* YScGaN3 [P3m1], neutral Y-on-Ga antisite, 24-atom cell, from the pure elements: PET-OMAD-S (machine-learned potential) formation enthalpy -2.45 eV
* monoclinic In4AlPAs4 [#8], neutral arsenic vacancy (VAs) (site 2 of 4), 30-atom supercell, elemental reference states: PET-OMat-S+D3(BJ) (machine-learned potential) formation enthalpy 2.22 eV
* SrZn2Sb2 [P-3m1], neutral Sb vacancy, 30-atom cell, from the pure elements: WC (remark: doubtful: it includes the strain energy of another functional's geometry) formation enthalpy 2.24 eV
* CdZnO2 [R3m], neutral O vacancy (next to 3 Cd and 1 Zn), 28-atom cell, from the pure elements: PBE (remark: doubtful: it includes the strain energy of another functional's geometry) formation enthalpy 1.68 eV
* trigonal TaMoN2 [#143], neutral molybdenum vacancy (VMo) (site 2 of 3), 36-atom supercell, elemental reference states: PBEsol formation enthalpy -0.59 eV
* Rb2Sn2O3 [R-3m], neutral Rb vacancy (site 2 of 2), 28-atom cell, from the pure elements: LDA (remark: doubtful: it includes the strain energy of another functional's geometry) formation enthalpy 3.12 eV
* alpha-GeTe [R3m], neutral Te-on-Ge antisite, under -1.6% of biaxial strain in the (0001) plane, 32-atom cell, Te-rich: PW91 (remark: doubtful: it includes the strain energy of another functional's geometry) formation enthalpy 1.23 eV
* orthorhombic Al3InPAs3 [#38], neutral arsenic vacancy (VAs) (next to 3 Al and 1 In), 32-atom supercell, elemental reference states: SevenNet-l3i5 (machine-learned potential) formation enthalpy 3.03 eV
* monoclinic H2CdGeO4 [#6], neutral cadmium vacancy (VCd), 32-atom supercell, elemental reference states: MACE-MPA-0+D3(BJ) (machine-learned potential) formation enthalpy 3.94 eV
* monoclinic ScAl3O6 [#8], neutral oxygen vacancy (VO) (next to 2 Al and 1 Sc), 30-atom supercell, elemental reference states: r2SCAN formation enthalpy 6.81 eV
* HfTiTe4, neutral titanium vacancy (VTi) in a sheet, 36-atom supercell, elemental reference states: r2SCAN+D3(BJ) (remark: doubtful: it includes the strain energy of another functional's geometry) formation enthalpy 4.15 eV
* monoclinic Mg4SSe2Te [#8], neutral antisite sulfur on the tellurium sublattice (STe), 32-atom supercell, elemental reference states: MACE-MPA-0 (machine-learned potential) formation enthalpy -0.96 eV